DFT results

P-6m2 NbN(10-10) on a Pm-3m Ni3Si(110) substrate, lattice match 2
functional: r2SCAN+rVV10
work of separation per unit area: 3.36 J m-2
d_min (film–substrate): 1.89 Å
ΔΦ (NbN relative to Ni3Si): 1.16 eV

Fm-3m TiN(100) on Pm-3m Ti3InN(100)
functional: r2SCAN+rVV10
work of separation per unit area: 4.24 J m-2
d_min (film–substrate): 2.05 Å
ΔΦ (TiN relative to Ti3InN): -0.892 eV

film of Pa-3 PdSb2(100) on Fm-3m RbH(100)
functional: r2SCAN+rVV10 with HSE06 band edges
remark: this method failed a lab check: a barrier's change between two metals on one substrate
ΦBn: 2.47 eV
ΦBp: 1.43 eV

film of I4/mmm In(101) on F-43m CdS(110)
functional: r2SCAN+rVV10 with HSE06 band edges
remark: this method failed a lab check: a barrier's change between two metals on one substrate
ΦBn: 0.353 eV
ΦBp: 1.76 eV

monolayer MgAl2S4 stacked on monolayer WSi2N4
functional: HSE06 with r2SCAN's spin-orbit shift
calculated bandgap of WSi2N4: 2.73 eV
calculated bandgap of MgAl2S4: 3.02 eV

P2/c YTaO4(11-1) on a Fm-3m CdO(100) substrate
functional: r2SCAN+rVV10
work of separation per unit area: 1.20 J m-2
d_min (film–substrate): 2.03 Å
interface dipole: 1.75 eV

I4/mmm Rb2HgO2(110) on a C2/c LaNbO4(010) substrate
functional: r2SCAN+rVV10
work of separation per unit area: 0.660 J m-2
d_min (film–substrate): 2.45 Å
interface dipole: -2.30 eV

Fm-3m TaC(100) on a C2/m SrBi2O4(100) substrate
functional: r2SCAN+rVV10
d_min (film–substrate): 2.24 Å
interface dipole: 1.13 eV

Pnma PtSi(100) on a Pmc21 AlInN2(100) [wurtzite (11-20)] substrate, lattice match 2
functional: r2SCAN+rVV10
remark: this method failed a lab check: work of separation
work of separation per unit area: 3.14 J m-2

Si(001) with a TiB2 overlayer
functional: r2SCAN with HSE06 band edges
remark: this method failed a lab check: a barrier's change between two nitrides or other such compounds on Si or Ge
ΦBn: 0.381 eV
ΦBp: 0.738 eV

F-43m GaAs(100)/I4/mmm Ca2ZnN2(001) interface
functional: r2SCAN+rVV10 with HSE06 band edges
band offset VBM(GaAs) − VBM(Ca2ZnN2): 0.583 eV
band offset CBM(GaAs) − CBM(Ca2ZnN2): 0.290 eV

Fm-3m Ag(110) on a F-43m InP(110) substrate
functional: r2SCAN+rVV10
remark: this method failed a lab check: work of separation
work of separation per unit area: 1.35 J m-2

Pmn21 Ag3PS4(010) on a P-421m BaSe3(100) substrate
functional: r2SCAN+rVV10
work of separation per unit area: 0.472 J m-2
d_min (film–substrate): 2.70 Å
interface dipole: 0.382 eV

P-6m2 WN(10-12) on a P-3m1 CaMg2Sb2(0001) substrate
functional: r2SCAN+rVV10
remark: this method failed a lab check: work of separation
work of separation per unit area: 2.06 J m-2

Cm InGa3N4(010) [wurtzite (11-20)]/Pmc21 AlGaN2(100) [wurtzite (11-20)] interface
functional: r2SCAN+rVV10 with HSE06 band edges
band offset VBM(InGa3N4) − VBM(AlGaN2): 0.691 eV
band offset CBM(InGa3N4) − CBM(AlGaN2): -1.51 eV

R-3m Ti5Al2C3(0001) on a P21/m HfS3(001) substrate
functional: r2SCAN+rVV10
d_min (film–substrate): 2.31 Å
interface dipole: 0.343 eV

Fm-3m Al(111) on a R-3c Al2O3(11-23) substrate, lattice match 2
functional: r2SCAN+rVV10
d_min (film–substrate): 1.89 Å
interface dipole: 1.48 eV

Pm-3m TbHg(110) on a P-4m2 InGaAs2(100) [zincblende (110)] substrate, lattice match 2
functional: r2SCAN+rVV10
remark: this method failed a lab check: work of separation
work of separation per unit area: 1.69 J m-2

Pmc21 AlInN2(010) [wurtzite (10-10)] on a Fm-3m MgSe(100) substrate
functional: r2SCAN+rVV10
work of separation per unit area: 1.04 J m-2
d_min (film–substrate): 2.11 Å
interface dipole: -0.0718 eV

P6/mmm TaB2(10-11) on a Pn-3m Cu2O(110) substrate
functional: r2SCAN+rVV10
d_min (film–substrate): 2.05 Å
interface dipole: -0.0225 eV

Pm-3m ZrRu(110) on a P63/mmc BN(0001) substrate
functional: r2SCAN+rVV10
d_min (film–substrate): 2.30 Å
interface dipole: 1.28 eV

P63/mmc MoS2(0001) on Pbam Bi2Al4O9(010)
functional: r2SCAN+rVV10 with HSE06 band edges
band offset VBM(MoS2) − VBM(Bi2Al4O9): 0.761 eV
band offset CBM(MoS2) − CBM(Bi2Al4O9): -1.65 eV

Fm-3m Rh(111) on a P21/m ZrTe3(001) substrate
functional: r2SCAN+rVV10
work of separation per unit area: 1.90 J m-2
d_min (film–substrate): 2.59 Å
ΔΦ (Rh relative to ZrTe3): 0.191 eV

GaP(110) with a PtSi overlayer
functional: r2SCAN
specific interfacial energy: 0.712 J m-2